Relaxed structures from a DFT study of the reaction O-H* + FeCp2 → O-Fe(C5H5)* + CpH (first ligand exchange) on hydroxylated α-Al2O3(0001), with 15.3 bridging OH per nm²

They can include metastable forms and reference structures, such as a clean host or a free molecule. Learned potentials proposed many of the starting structures, and made any amorphous part.

A molecule (C10FeH10), relaxed in r2SCAN+rVV10:
21
C10FeH10
Fe 0 0 0
C -0.692 -0.062 -1.909
C 0.73 0.044 -1.896
C 1.076 1.239 -1.198
C -0.132 1.871 -0.781
C -1.225 1.067 -1.22
H -1.263 -0.873 -2.333
H 1.423 -0.672 -2.309
H 2.077 1.585 -0.991
H -0.206 2.779 -0.203
H -2.27 1.26 -1.033
C -0.745 -0.056 1.89
C 0.675 0.07 1.916
C 1.229 -1.051 1.23
C 0.152 -1.869 0.78
C -1.068 -1.255 1.188
H -1.452 0.65 2.297
H 1.231 0.889 2.346
H 2.279 -1.229 1.051
H 0.243 -2.776 0.202
H -2.063 -1.614 0.972

A slab (Al49C10FeH31O84), relaxed in r2SCAN+rVV10 with the first 35 atoms held:
175
Lattice="12.5758 0 0 -6.2879 10.891 0 0 0 25" pbc="T T F"
Al 0.001 0 6
Al 8.085 1.556 6
Al 3.594 3.112 6
Al -0.897 4.668 6
Al 7.187 6.224 6
Al 2.696 7.78 6
Al -1.796 9.335 6
O 11.002 0.59 6.137
O 1.299 1.069 6.137
O 3.871 1.453 6.137
O 6.511 2.146 6.137
O 9.383 2.625 6.137
O -0.621 3.009 6.137
O 2.019 3.702 6.137
O 4.892 4.181 6.137
O 7.464 4.565 6.137
O -2.472 5.258 6.137
O 0.401 5.737 6.137
O 2.972 6.121 6.137
O 5.612 6.814 6.137
O -4.091 7.293 6.137
O -1.519 7.677 6.137
O 1.121 8.369 6.137
O 3.994 8.848 6.137
O 6.565 9.233 6.137
O -3.37 9.925 6.137
O -0.498 10.404 6.137
O 2.074 10.789 6.137
Al 5.391 1.038 7.002
Al 0.899 2.594 7.002
Al 8.984 4.149 7.002
Al 4.492 5.705 7.002
Al 0.001 7.261 7.002
Al -4.491 8.817 7.002
Al 3.594 10.373 7.002
Al 2.695 0.519 7.281
Al 10.78 2.075 7.281
Al 6.289 3.631 7.281
Al 1.797 5.187 7.28
Al -2.694 6.743 7.281
Al 5.39 8.299 7.281
Al 0.899 9.855 7.28
O 4.275 0.066 8.28
O 6.789 0.559 8.278
O 9.598 0.933 8.279
O -0.216 1.621 8.282
O 2.297 2.115 8.278
O 5.106 2.489 8.278
O 7.869 3.177 8.28
O 10.382 3.671 8.278
O 0.615 4.045 8.279
O 3.377 4.733 8.28
O 5.89 5.227 8.278
O 8.7 5.6 8.279
O -1.114 6.289 8.281
O 1.399 6.782 8.277
O 4.208 7.156 8.277
O 6.97 7.845 8.281
O -3.092 8.338 8.278
O -0.284 8.712 8.279
O 2.478 9.401 8.28
O 4.992 9.895 8.278
O -4.775 10.268 8.279
Al 3.595 3.111 9.15
Al 2.696 7.778 9.148
Al 8.086 1.555 9.151
Al -0.897 4.666 9.151
Al 7.188 6.223 9.15
Al -1.796 9.334 9.151
Al -6.286 10.889 9.152
Al 5.388 1.039 9.611
Al 0.896 2.593 9.611
Al 8.98 4.15 9.612
Al 4.491 5.706 9.61
Al -0.004 7.262 9.61
Al -4.494 8.818 9.612
Al 3.591 10.374 9.611
O 8.359 0.123 10.462
O 11.185 0.477 10.472
O 1.113 0.965 10.467
O 3.869 1.677 10.463
O 6.694 2.034 10.467
O 9.198 2.521 10.467
O -0.622 3.233 10.465
O 2.202 3.589 10.467
O 4.705 4.075 10.465
O 7.46 4.789 10.463
O -2.288 5.145 10.468
O 0.214 5.633 10.466
O 2.971 6.344 10.461
O 5.794 6.704 10.47
O 8.299 7.186 10.465
O -1.52 7.9 10.465
O 1.302 8.255 10.467
O 3.808 8.744 10.462
O 6.564 9.456 10.464
O -3.187 9.813 10.468
O -0.685 10.3 10.465
Al 2.698 0.518 11.387
Al 10.781 2.074 11.39
Al 6.29 3.629 11.392
Al 1.796 5.186 11.381
Al -2.693 6.74 11.389
Al 5.389 8.298 11.391
Al 0.898 9.854 11.385
Al 12.557 0.022 11.724
Al 8.062 1.577 11.723
Al 3.572 3.13 11.72
Al -0.919 4.688 11.723
Al 7.167 6.241 11.719
Al 2.674 7.799 11.715
Al -1.818 9.355 11.722
O 6.937 0.444 12.61
H 4.824 0.6 12.648
O 9.603 1.098 12.572
O -0.421 1.543 12.629
O 2.449 2.002 12.612
O 5.112 2.658 12.569
O 7.659 3.097 12.626
O -2.043 3.555 12.611
O 0.624 4.217 12.571
O 3.18 4.662 12.616
O 6.031 5.118 12.6
H 3.938 5.273 12.601
O 8.706 5.765 12.565
O -1.321 6.208 12.629
O 1.561 6.665 12.621
O 4.208 7.341 12.58
O 6.776 7.769 12.62
O -2.945 8.223 12.608
H 7.533 8.379 12.635
O -0.279 8.881 12.576
O 2.272 9.328 12.606
O 5.154 9.779 12.62
H 3.017 9.953 12.621
O -4.765 10.437 12.568
O -2.218 10.877 12.627
H 0.331 2.159 12.653
H 8.406 3.718 12.655
H -0.571 6.827 12.658
H 7.327 0.168 13.444
H 2.846 1.717 13.438
H -1.65 3.272 13.44
H 2 6.354 13.418
H -2.556 7.939 13.439
H 5.573 9.468 13.427
H 9.757 1.372 13.476
H 5.29 2.897 13.478
H 0.775 4.501 13.473
H 6.365 4.862 13.463
H 8.874 6 13.477
H 4.297 7.62 13.496
H -0.133 9.179 13.475
H -4.598 10.696 13.474
H 6.02 7.117 14.641
H 3.952 5.38 14.748
H 1.8 8.035 14.798
H 3.831 9.768 14.796
C 5.552 6.736 15.541
C 4.462 5.812 15.597
C 2.32 8.381 15.679
C 3.404 9.308 15.675
Fe 3.972 7.55 16.559
C 5.917 7.063 16.882
C 4.159 5.571 16.97
C 2.054 8.02 17.033
C 3.809 9.52 17.026
H 6.69 7.757 17.176
H 3.368 4.939 17.344
H 1.309 7.314 17.368
H 4.621 10.151 17.354
C 5.06 6.341 17.765
C 2.971 8.727 17.867
H 5.067 6.397 18.842
H 3.043 8.65 18.941

A slab (Al49C10FeH31O84), relaxed in r2SCAN+rVV10 with the first 35 atoms held:
175
Lattice="12.5758 0 0 -6.2879 10.891 0 0 0 25" pbc="T T F"
Al 0.001 0 6
Al 8.085 1.556 6
Al 3.594 3.112 6
Al -0.897 4.668 6
Al 7.187 6.224 6
Al 2.696 7.78 6
Al -1.796 9.335 6
O 11.002 0.59 6.137
O 1.299 1.069 6.137
O 3.871 1.453 6.137
O 6.511 2.146 6.137
O 9.383 2.625 6.137
O -0.621 3.009 6.137
O 2.019 3.702 6.137
O 4.892 4.181 6.137
O 7.464 4.565 6.137
O -2.472 5.258 6.137
O 0.401 5.737 6.137
O 2.972 6.121 6.137
O 5.612 6.814 6.137
O -4.091 7.293 6.137
O -1.519 7.677 6.137
O 1.121 8.369 6.137
O 3.994 8.848 6.137
O 6.565 9.233 6.137
O -3.37 9.925 6.137
O -0.498 10.404 6.137
O 2.074 10.789 6.137
Al 5.391 1.038 7.002
Al 0.899 2.594 7.002
Al 8.984 4.149 7.002
Al 4.492 5.705 7.002
Al 0.001 7.261 7.002
Al -4.491 8.817 7.002
Al 3.594 10.373 7.002
Al 2.695 0.52 7.281
Al 10.781 2.075 7.28
Al 6.287 3.633 7.281
Al 1.798 5.187 7.281
Al -2.694 6.742 7.28
Al 5.39 8.298 7.282
Al 0.899 9.853 7.28
O 4.275 0.064 8.279
O 6.788 0.559 8.28
O 9.595 0.932 8.28
O -0.215 1.62 8.28
O 2.301 2.114 8.279
O 5.105 2.487 8.279
O 7.868 3.179 8.279
O 10.383 3.67 8.275
O 0.618 4.043 8.278
O 3.377 4.735 8.28
O 5.891 5.229 8.277
O 8.701 5.601 8.278
O -1.112 6.287 8.28
O 1.399 6.784 8.278
O 4.207 7.159 8.279
O 6.971 7.846 8.281
O -3.092 8.337 8.276
O -0.284 8.712 8.279
O 2.477 9.403 8.284
O 4.991 9.895 8.278
O -4.775 10.267 8.279
Al 8.083 1.559 9.146
Al -0.894 4.662 9.149
Al -1.798 9.333 9.145
Al -6.286 10.89 9.149
Al 3.595 3.115 9.157
Al 7.187 6.223 9.155
Al 2.697 7.778 9.154
Al 5.387 1.04 9.608
Al 0.905 2.592 9.612
Al 8.982 4.154 9.607
Al 4.489 5.711 9.615
Al 0 7.254 9.61
Al -4.498 8.814 9.611
Al 3.588 10.375 9.612
O 8.351 0.128 10.473
O 11.184 0.479 10.466
O 1.117 0.962 10.467
O 3.876 1.663 10.47
O 6.691 2.042 10.471
O 9.204 2.52 10.455
O -0.618 3.228 10.459
O 2.213 3.58 10.47
O 4.706 4.077 10.458
O 7.466 4.798 10.456
O -2.283 5.138 10.464
O 0.221 5.626 10.467
O 2.97 6.35 10.465
O 5.796 6.711 10.467
O 8.301 7.188 10.469
O -1.524 7.89 10.46
O 1.3 8.259 10.467
O 3.801 8.75 10.471
O 6.563 9.458 10.466
O -3.192 9.805 10.469
O -0.691 10.297 10.468
Al 2.701 0.512 11.396
Al 10.784 2.073 11.383
Al 6.293 3.667 11.391
Al 1.813 5.177 11.391
Al -2.694 6.721 11.388
Al 5.386 8.301 11.393
Al 0.888 9.855 11.375
Al 12.557 0.019 11.716
Al 8.076 1.599 11.706
Al 3.609 3.112 11.733
Al -0.907 4.68 11.72
Al 7.169 6.257 11.734
Al 2.664 7.81 11.73
Al -1.834 9.31 11.709
O 6.876 0.511 12.616
O 9.595 1.1 12.572
O -0.415 1.547 12.615
O 2.483 1.986 12.616
H 0.323 2.182 12.6
O 5.151 2.772 12.63
O 7.683 3.117 12.603
O -2.037 3.551 12.605
H 8.428 3.74 12.637
O 0.632 4.202 12.566
O 3.187 4.649 12.61
O 6.022 5.144 12.579
H 3.952 5.25 12.643
O 8.709 5.754 12.561
O -1.314 6.199 12.625
O 1.546 6.667 12.611
H -0.553 6.803 12.645
O 4.204 7.345 12.574
O 6.762 7.778 12.632
O -2.949 8.194 12.612
O -0.278 8.893 12.556
O 2.244 9.349 12.623
O 5.138 9.791 12.61
O -4.773 10.446 12.589
O -2.234 10.816 12.635
H 4.89 0.402 12.671
H 7.509 8.399 12.663
H 3 9.961 12.653
H 5.586 1.93 12.798
H -1.655 3.282 13.444
H 6.259 4.779 13.434
H 1.919 6.384 13.449
H -2.56 7.912 13.443
H 5.529 9.507 13.439
H 7.237 0.228 13.461
H 9.75 1.383 13.473
H 2.824 1.756 13.486
H 0.777 4.415 13.489
H 8.88 5.977 13.476
H 4.382 7.578 13.484
H -0.09 9.059 13.479
H -4.652 10.78 13.48
H 0.683 1.851 14.708
H 2.575 3.791 14.656
H 4.976 1.676 14.925
H -3.028 10.499 14.895
C 2.086 3.395 15.538
C 1.104 2.354 15.567
C 3.583 0.137 15.779
C 4.523 1.213 15.789
Fe 2.762 1.81 16.622
C 0.774 2.095 16.931
C 2.353 3.777 16.887
C 4.711 1.62 17.143
C -3.101 10.777 17.127
H 3.073 4.517 17.204
H 0.082 1.346 17.284
H -3.821 10.041 17.45
H 5.34 2.43 17.479
C 1.544 2.975 17.747
C 3.887 0.799 17.97
H 1.541 3.006 18.826
H 3.785 0.878 19.042

A slab (Al49C10FeH31O84), relaxed in r2SCAN+rVV10 with the first 35 atoms held:
175
Lattice="12.5758 0 0 -6.2879 10.891 0 0 0 25" pbc="T T F"
Al 0.001 0 6
Al 8.085 1.556 6
Al 3.594 3.112 6
Al -0.897 4.668 6
Al 7.187 6.224 6
Al 2.696 7.78 6
Al -1.796 9.335 6
O 11.002 0.59 6.137
O 1.299 1.069 6.137
O 3.871 1.453 6.137
O 6.511 2.146 6.137
O 9.383 2.625 6.137
O -0.621 3.009 6.137
O 2.019 3.702 6.137
O 4.892 4.181 6.137
O 7.464 4.565 6.137
O -2.472 5.258 6.137
O 0.401 5.737 6.137
O 2.972 6.121 6.137
O 5.612 6.814 6.137
O -4.091 7.293 6.137
O -1.519 7.677 6.137
O 1.121 8.369 6.137
O 3.994 8.848 6.137
O 6.565 9.233 6.137
O -3.37 9.925 6.137
O -0.498 10.404 6.137
O 2.074 10.789 6.137
Al 5.391 1.038 7.002
Al 0.899 2.594 7.002
Al 8.984 4.149 7.002
Al 4.492 5.705 7.002
Al 0.001 7.261 7.002
Al -4.491 8.817 7.002
Al 3.594 10.373 7.002
Al 2.695 0.519 7.281
Al 10.78 2.075 7.281
Al 6.289 3.631 7.281
Al 1.797 5.187 7.281
Al -2.694 6.743 7.281
Al 5.39 8.299 7.281
Al 0.899 9.854 7.28
O 4.276 0.065 8.281
O 6.789 0.559 8.278
O 9.597 0.933 8.279
O -0.216 1.621 8.279
O 2.298 2.115 8.278
O 5.106 2.489 8.279
O 7.868 3.177 8.281
O 10.381 3.671 8.277
O 0.616 4.045 8.278
O 3.377 4.733 8.281
O 5.891 5.226 8.278
O 8.699 5.6 8.279
O -1.114 6.289 8.28
O 1.399 6.783 8.278
O 4.208 7.156 8.278
O 6.97 7.845 8.28
O -3.092 8.338 8.278
O -0.283 8.712 8.279
O 2.478 9.401 8.279
O 4.992 9.895 8.277
O -4.775 10.268 8.279
Al -0.897 4.666 9.149
Al 2.697 7.778 9.149
Al 0.001 -0.001 9.151
Al 8.086 1.555 9.151
Al 3.594 3.11 9.15
Al 7.187 6.222 9.151
Al -1.795 9.333 9.15
Al 5.388 1.038 9.611
Al 0.896 2.594 9.612
Al 8.98 4.15 9.611
Al 4.489 5.705 9.611
Al -0.002 7.26 9.611
Al -4.494 8.818 9.611
Al 3.591 10.374 9.611
O 8.36 0.12 10.464
O 11.186 0.478 10.466
O 1.112 0.965 10.466
O 3.869 1.676 10.464
O 6.695 2.033 10.469
O 9.196 2.52 10.467
O -0.627 3.232 10.458
O 2.204 3.588 10.469
O 4.707 4.076 10.467
O 7.462 4.788 10.465
O -2.289 5.147 10.467
O 0.214 5.632 10.465
O 2.97 6.342 10.464
O 5.796 6.699 10.468
O 8.298 7.188 10.465
O -1.52 7.9 10.464
O 1.304 8.256 10.469
O 3.806 8.744 10.462
O 6.563 9.457 10.462
O -3.186 9.813 10.468
O -0.684 10.299 10.467
Al 2.695 0.517 11.386
Al 10.781 2.074 11.388
Al 6.291 3.629 11.387
Al 1.797 5.183 11.394
Al -2.695 6.742 11.386
Al 5.392 8.298 11.384
Al 0.9 9.851 11.386
Al 12.553 0.021 11.723
Al 8.064 1.575 11.723
Al 3.575 3.129 11.72
Al -0.922 4.687 11.717
Al 7.164 6.245 11.724
Al 2.676 7.794 11.717
Al -1.818 9.356 11.721
O 6.941 0.44 12.612
H 4.823 0.602 12.647
O 9.604 1.099 12.568
O -0.424 1.542 12.626
O 2.451 1.999 12.616
O 5.115 2.654 12.569
O 7.664 3.097 12.629
O -2.045 3.558 12.61
H 8.421 3.708 12.649
O 0.617 4.207 12.555
O 3.175 4.649 12.628
O 6.045 5.109 12.62
H 3.924 5.269 12.647
O 8.707 5.769 12.569
O -1.316 6.212 12.626
O 1.555 6.665 12.612
H -0.567 6.833 12.627
O 4.219 7.329 12.562
O 6.763 7.767 12.626
O -2.944 8.224 12.607
O -0.277 8.878 12.572
O 2.276 9.318 12.627
O 5.137 9.78 12.607
H 3.03 9.933 12.644
O -4.769 10.436 12.567
O -2.218 10.877 12.628
H 0.326 2.159 12.651
H 7.514 8.383 12.651
H 7.341 0.159 13.438
H 2.856 1.695 13.432
H -1.656 3.282 13.444
H 6.468 4.812 13.43
H -2.553 7.941 13.437
H 5.513 9.504 13.447
H 9.781 1.348 13.474
H 5.28 2.918 13.474
H 0.749 4.426 13.477
H 8.875 6.027 13.475
H 1.924 6.393 13.458
H 4.385 7.624 13.457
H -0.121 9.154 13.475
H -4.608 10.691 13.475
H 2.572 8.205 14.741
H 0.157 5.992 14.829
H 2.138 4.116 14.866
H 4.415 6.207 14.936
C 1.626 4.532 15.724
C 0.606 5.538 15.703
C 2.984 7.789 15.652
C 3.969 6.754 15.755
Fe 2.258 6.197 16.687
C 2.62 8.176 16.977
C 1.923 4.241 17.089
C 0.286 5.866 17.055
C 4.208 6.51 17.14
H 1.881 8.917 17.237
H 2.671 3.544 17.436
H -0.427 6.61 17.372
H 4.878 5.766 17.545
C 1.099 5.066 17.911
C 3.374 7.387 17.895
H 1.111 5.101 18.989
H 3.305 7.425 18.971

A slab (Al49C10FeH31O84), relaxed in r2SCAN+rVV10 with the first 35 atoms held:
175
Lattice="12.5758 0 0 -6.2879 10.891 0 0 0 25" pbc="T T F"
Al 0.001 0 6
Al 8.085 1.556 6
Al 3.594 3.112 6
Al -0.897 4.668 6
Al 7.187 6.224 6
Al 2.696 7.78 6
Al -1.796 9.335 6
O 11.002 0.59 6.137
O 1.299 1.069 6.137
O 3.871 1.453 6.137
O 6.511 2.146 6.137
O 9.383 2.625 6.137
O -0.621 3.009 6.137
O 2.019 3.702 6.137
O 4.892 4.181 6.137
O 7.464 4.565 6.137
O -2.472 5.258 6.137
O 0.401 5.737 6.137
O 2.972 6.121 6.137
O 5.612 6.814 6.137
O -4.091 7.293 6.137
O -1.519 7.677 6.137
O 1.121 8.369 6.137
O 3.994 8.848 6.137
O 6.565 9.233 6.137
O -3.37 9.925 6.137
O -0.498 10.404 6.137
O 2.074 10.788 6.137
Al 5.39 1.038 7.002
Al 0.899 2.594 7.002
Al 8.984 4.149 7.002
Al 4.492 5.705 7.002
Al 0.001 7.261 7.002
Al -4.49 8.817 7.002
Al 3.594 10.373 7.002
Al 2.696 0.519 7.281
Al 10.78 2.075 7.28
Al 6.289 3.631 7.281
Al 1.797 5.187 7.281
Al -2.694 6.743 7.281
Al 5.39 8.298 7.281
Al 0.899 9.854 7.281
O 4.276 0.066 8.281
O 6.789 0.559 8.278
O 9.598 0.933 8.279
O -0.216 1.621 8.28
O 2.297 2.116 8.278
O 5.107 2.489 8.278
O 7.869 3.177 8.281
O 10.382 3.67 8.277
O 0.615 4.045 8.278
O 3.377 4.733 8.281
O 5.891 5.227 8.278
O 8.699 5.6 8.279
O -1.115 6.289 8.28
O 1.399 6.783 8.278
O 4.208 7.156 8.279
O 6.97 7.845 8.28
O -3.092 8.339 8.278
O -0.283 8.712 8.279
O 2.479 9.4 8.282
O 4.992 9.894 8.278
O -4.775 10.268 8.279
Al 3.595 3.111 9.15
Al -0.897 4.667 9.148
Al 0.002 -0.001 9.151
Al 8.086 1.554 9.151
Al 7.187 6.223 9.151
Al 2.697 7.777 9.153
Al -1.795 9.334 9.152
Al 5.388 1.038 9.613
Al 0.898 2.594 9.61
Al 8.979 4.15 9.61
Al 4.489 5.706 9.611
Al -0.002 7.263 9.611
Al -4.493 8.819 9.611
Al 3.591 10.373 9.612
O 8.361 0.121 10.466
O 11.185 0.478 10.468
O 1.113 0.964 10.465
O 3.868 1.677 10.463
O 6.696 2.034 10.468
O 9.197 2.521 10.466
O -0.622 3.233 10.461
O 2.201 3.592 10.469
O 4.707 4.075 10.464
O 7.463 4.789 10.465
O -2.291 5.143 10.466
O 0.216 5.632 10.462
O 2.971 6.345 10.464
O 5.797 6.701 10.468
O 8.298 7.188 10.465
O -1.522 7.902 10.461
O 1.304 8.256 10.474
O 3.808 8.744 10.467
O 6.564 9.457 10.463
O -3.187 9.814 10.468
O -0.683 10.3 10.468
Al 2.697 0.518 11.392
Al 10.779 2.075 11.382
Al 6.291 3.629 11.388
Al 1.796 5.186 11.39
Al -2.696 6.742 11.384
Al 5.393 8.298 11.387
Al 0.9 9.853 11.392
Al 12.556 0.02 11.721
Al 8.064 1.576 11.723
Al 3.575 3.129 11.717
Al -0.918 4.688 11.714
Al 7.165 6.243 11.722
Al 2.677 7.801 11.726
Al -1.819 9.357 11.723
O 6.94 0.443 12.612
O 9.607 1.105 12.572
O -0.413 1.551 12.619
O 2.44 2.007 12.6
H 0.345 2.162 12.604
O 5.114 2.653 12.565
O 7.662 3.097 12.63
O -2.033 3.555 12.621
O 0.616 4.23 12.58
O 3.185 4.658 12.617
O 6.039 5.111 12.608
H 3.943 5.268 12.632
O 8.704 5.769 12.576
O -1.32 6.218 12.602
O 1.564 6.665 12.622
H -0.578 6.845 12.615
O 4.22 7.325 12.569
O 6.766 7.766 12.627
O -2.944 8.224 12.61
H 7.52 8.379 12.648
O -0.279 8.877 12.574
O 2.274 9.322 12.631
O 5.144 9.781 12.612
O -4.768 10.438 12.569
O -2.222 10.877 12.627
H 4.814 0.606 12.655
H 8.413 3.714 12.659
H 3.026 9.938 12.654
H 7.332 0.16 13.441
H -1.597 3.249 13.421
H 6.428 4.827 13.439
H 1.98 6.349 13.43
H -2.554 7.947 13.443
H 5.542 9.496 13.438
H 9.761 1.385 13.473
H 2.778 1.751 13.461
H 5.284 2.887 13.477
H 0.705 4.51 13.495
H 8.849 6.069 13.474
H 4.387 7.587 13.473
H -0.128 9.148 13.48
H -4.59 10.677 13.479
H 2.456 4.027 14.62
H 0.268 6.694 14.717
H 0.363 2.322 14.766
H -1.777 4.978 14.814
C 1.987 3.67 15.528
C 0.883 2.764 15.605
C -0.143 6.263 15.618
C -1.237 5.348 15.673
Fe 0.424 4.525 16.539
C 2.363 4.013 16.862
C 0.584 2.55 16.984
C -1.476 5.03 17.043
C 0.294 6.509 16.953
H 3.149 4.699 17.141
H 1.121 7.139 17.244
H -0.215 1.936 17.371
H -2.222 4.344 17.414
C 1.5 3.32 17.761
C -0.532 5.75 17.834
H 1.513 3.393 18.837
H -0.437 5.7 18.908

A slab (Al49C5FeH25O84), relaxed in r2SCAN+rVV10 with the first 35 atoms held:
164
Lattice="12.5758 0 0 -6.2879 10.891 0 0 0 25" pbc="T T F"
Al 0.001 0 6
Al 8.085 1.556 6
Al 3.594 3.112 6
Al -0.897 4.668 6
Al 7.187 6.224 6
Al 2.696 7.78 6
Al -1.796 9.335 6
O 11.002 0.59 6.137
O 1.299 1.069 6.137
O 3.871 1.453 6.137
O 6.511 2.146 6.137
O 9.383 2.625 6.137
O -0.621 3.009 6.137
O 2.019 3.702 6.137
O 4.892 4.181 6.137
O 7.464 4.565 6.137
O -2.472 5.258 6.137
O 0.401 5.737 6.137
O 2.972 6.121 6.137
O 5.612 6.814 6.137
O -4.091 7.293 6.137
O -1.519 7.677 6.137
O 1.121 8.369 6.137
O 3.994 8.848 6.137
O 6.565 9.233 6.137
O -3.37 9.925 6.137
O -0.498 10.404 6.137
O 2.074 10.789 6.137
Al 5.391 1.038 7.002
Al 0.899 2.594 7.002
Al 8.984 4.149 7.002
Al 4.492 5.705 7.002
Al 0.001 7.261 7.002
Al -4.491 8.817 7.002
Al 3.594 10.373 7.002
Al 2.695 0.517 7.281
Al 10.779 2.073 7.282
Al 6.291 3.63 7.28
Al 1.796 5.191 7.278
Al -2.694 6.744 7.279
Al 5.39 8.298 7.28
Al 0.9 9.853 7.282
O 4.271 0.071 8.286
O 6.786 0.56 8.281
O 9.599 0.933 8.281
O -0.216 1.619 8.286
O 2.295 2.114 8.284
O 5.105 2.49 8.284
O 7.871 3.174 8.283
O 10.386 3.665 8.282
O 0.612 4.038 8.278
O 3.379 4.728 8.273
O 5.894 5.223 8.278
O 8.703 5.597 8.279
O -1.121 6.292 8.27
O 1.399 6.785 8.273
O 4.215 7.158 8.27
O 6.974 7.842 8.281
O -3.095 8.341 8.277
O -0.288 8.717 8.275
O 2.481 9.403 8.278
O 4.993 9.893 8.278
O -4.777 10.269 8.282
Al 3.593 3.114 9.141
Al -0.903 4.673 9.145
Al 8.088 1.55 9.155
Al 7.196 6.219 9.152
Al 2.702 7.785 9.165
Al -1.799 9.335 9.156
Al 6.284 10.884 9.151
Al 5.386 1.039 9.617
Al 0.892 2.588 9.605
Al 8.986 4.143 9.617
Al 4.505 5.711 9.595
Al -0.006 7.277 9.605
Al -4.494 8.81 9.614
Al 3.586 10.362 9.619
O 0.191 5.617 10.418
O 2.989 6.345 10.412
O 1.305 8.265 10.448
O 8.358 0.123 10.465
O 11.184 0.469 10.475
O 1.103 0.962 10.479
O 3.854 1.689 10.476
O 6.69 2.038 10.473
O 9.203 2.517 10.477
O -0.604 3.213 10.496
O 2.195 3.608 10.47
O 4.701 4.084 10.474
O 7.467 4.783 10.466
O -2.281 5.129 10.471
O 5.809 6.692 10.461
O 8.311 7.182 10.47
O -1.525 7.905 10.455
O 3.8 8.737 10.472
O 6.556 9.441 10.464
O -3.192 9.812 10.471
O -0.694 10.303 10.473
Al 1.784 5.269 11.286
Al 2.683 0.514 11.375
Al 10.785 2.059 11.406
Al 6.294 3.63 11.394
Al -2.664 6.735 11.389
Al 5.368 8.266 11.389
Al 0.902 9.852 11.39
Al 8.064 1.573 11.731
Al 3.578 3.155 11.703
Al -0.893 4.669 11.728
Al 7.185 6.239 11.722
Al -1.819 9.366 11.738
Al 6.243 10.852 11.721
Al 2.618 7.753 11.781
O 1.527 6.592 12.533
O 4.211 7.282 12.543
O -0.273 8.904 12.548
O 4.034 0.017 12.622
O 6.926 0.454 12.598
O 9.604 1.097 12.572
O 2.369 2.081 12.611
O 5.087 2.669 12.581
O 7.66 3.097 12.633
O -1.994 3.537 12.629
O 0.699 4.298 12.644
O 3.176 4.693 12.628
O 6.051 5.111 12.611
H 3.908 5.342 12.635
O 8.73 5.761 12.569
O -1.274 6.199 12.603
H -0.454 6.734 12.629
O 6.765 7.751 12.628
O -2.923 8.215 12.626
H 7.516 8.366 12.642
O 2.257 9.309 12.641
O 5.118 9.733 12.608
O -4.767 10.444 12.555
H 4.798 0.618 12.658
O -0.451 1.452 12.68
H 1.08 3.407 12.675
H 8.405 3.72 12.657
H 3.029 9.9 12.659
H 0.398 1.897 12.769
H 7.257 0.158 13.448
H 6.436 4.831 13.445
H -2.501 7.919 13.437
H 9.772 1.322 13.486
H 2.716 1.823 13.471
H 5.247 2.935 13.487
H -1.622 3.287 13.478
H 8.891 6.016 13.477
H 4.357 7.427 13.477
H 0.004 8.886 13.461
H 5.475 9.45 13.452
H -4.548 10.55 13.479
Fe 1.803 5.367 14.001
H 2.313 7.747 15.254
H -0.187 6.695 15.408
H 4.08 5.742 15.53
C 0.746 6.16 15.508
C 2.069 6.712 15.451
C 3.003 5.647 15.58
H 0.078 4.034 15.677
C 2.275 4.417 15.737
C 0.892 4.747 15.67
H 2.695 3.432 15.88
